Simulation summary

[r²SCAN] MoSSe, free-standing 2D crystal, in-plane ε_xx = ε_yy = +2%: CBM effective mass = 0.43 m0
[SCAN] C-type Lu2Si2O7: CBM effective mass = 0.47 m0
[r²SCAN] PbTi2SnO6 (space group P4/mmm) (remark: doubtful): CBM effective mass = 0.68 m0
[LDA] CaSn2CdO4 (space group Pm) (remark: doubtful): CBM effective mass = 0.52 m0
[PBE] Al3AsSb2 (space group Imm2) (remark: doubtful): CBM effective mass = 0.10 m0
[PBEsol] CdZnSi2S6 (space group R3), +2.25% shear, axes [11-20] and [1-100]: CBM effective mass = 0.56 m0
[PBEsol] ZnGeN2 (space group R-3m), biaxial ε_∥ = +0.5%, (10-10) plane: CBM effective mass = 0.43 m0
[r²SCAN] Mg4S3Te (space group Pm), +2.25% axial strain along [010] at fixed cross-section: CBM effective mass = 0.26 m0
[r2SCAN+D3(BJ)] paraelectric SbSI, +2.4% axial strain along [010] at fixed cross-section (remark: doubtful: the result may have an error that comes from the set-up or the analysis): CBM effective mass = 0.38 m0
[TPSS] CrI2 (space group P2_1), uniaxial [100] strain of -3%: CBM effective mass = 0.99 m0
[LDA (VWN)] orthorhombic SnSe (space group Pnma): CBM effective mass = 0.14 m0
[LDA] CdMgSe2 (space group Cm), constrained to the CdMnSe2 lattice: CBM effective mass = 0.12 m0